Calculated properties

[RPBE against the same structure relaxed again] magnesium telluride (MgTe) [Pm3̄n], compare: structure: energy in RPBE above the lower structure in its try's report = 61 meV per atom
[RPBE against the same structure relaxed again] w-boron nitride, compare: structure: energy in RPBE above the lower structure in its try's report = 164 meV per atom